With r2SCAN, we obtain for F7SnY in P2_1 a nearest neighbours (Sn–F) of 1.96 Å and a nearest neighbours (Y–F) of 2.16 Å.
Calculations on Ag2BaGeS3Te in P1 with r2SCAN yield a powder d of 22.0 pm/V, a largest d with pump and harmonic polarised alike of 38.7 pm/V and a Miller ratio of 0.112 pm/V.
With r2SCAN, we obtain for Ge2Pt3 in Pnma a rms displacement along one axis at 298 K (Pt) of 0.084 Å and a rms displacement along one axis at 298 K (Ge) of 0.082 Å.
With HSE06, we obtain for Ca2O7Si2Zn in P-42_1m an electronic permittivity of 2.77, a refractive index of 1.66, a birefringence of 0.008, a reflectance below the gap of 0.062 and an electronic polarisability of 13.5 Å³ per formula unit. Experimentally, it has a refractive index of 1.669 (hardystonite, at 589 nm, in the basal plane).